When a Ge dangling bond (backed by two Si and one Ge) near the interface of SiO2 on relaxed Si0.5Ge0.5(001) (0.9 Å into the Si0.5Ge0.5 from interface 1, total charge 0, reaction: Ge-H → bare Ge + H in a nearby bond) is calculated with r2SCAN + transition-state theory with a kT/h prefactor (remark: one path at one site in one model; the same calculation in HSE06 missed its lab check), the base-10 logarithm of the zero-point-corrected forward rate in s⁻¹ at 125 °C is -13.4 and the base-10 logarithm of the zero-point-corrected forward rate in s⁻¹ at 400 °C is -2.4.
We ran r2SCAN + transition-state theory with a kT/h prefactor on a regular Si-N bond near the interface of nitrided SiO2 on the polar faces of 4H-SiC (1.6 Å into the amorphous SiO2 from interface 1, the Si face, (0001), of 4H-SiC against nitrided SiO2, total charge 0, reaction: Si-N + H2 → Si-H + H-N) (remark: one path at one site in one model; may include a change elsewhere in the stack; not checked against measurements) and found that its base-10 logarithm of the zero-point-corrected forward rate in s⁻¹ at 125 °C is -16.2, its base-10 logarithm of the zero-point-corrected forward rate in s⁻¹ at 400 °C is -4.1, its common logarithm of the zero-point-corrected back-reaction rate in s⁻¹ at 125 °C is -1.9 and its common logarithm of the zero-point-corrected back-reaction rate in s⁻¹ at 400 °C is 4.4.
When an O vacancy close to the SiO₂/Si₀.₂₅Ge₀.₇₅(001) interface, with unstrained Si₀.₂₅Ge₀.₇₅ (1.4 Å into the amorphous SiO2 from interface 1, total charge 0, reaction: Si-Si + H2 → Si-H + H-Si) is calculated with RPBE + transition-state theory with a kT/h prefactor (remark: one path at one site in one model; the reactants have a lower arrangement; not checked against measurements), the base-10 logarithm of the zero-point-corrected forward rate in s⁻¹ at 125 °C is -19.5 and the base-10 logarithm of the zero-point-corrected forward rate in s⁻¹ at 400 °C is -6.0.
We ran HSE06 + transition-state theory with a kT/h prefactor on a near-interface Si dangling bond with three O neighbours in SiO₂/Si(001) (model 3) (3.6 Å into the amorphous SiO2 from interface 2, total charge 0, reaction: Si-H + HCl → Si-Cl + H2) (remark: one path at one site in one model; not checked against measurements) and found that its base-10 logarithm of the zero-point-corrected forward rate in s⁻¹ at 125 °C is -7.2, its base-10 logarithm of the zero-point-corrected forward rate in s⁻¹ at 400 °C is 1.2, its common logarithm of the zero-point-corrected back-reaction rate in s⁻¹ at 125 °C is -13.0 and its common logarithm of the zero-point-corrected back-reaction rate in s⁻¹ at 400 °C is -2.2.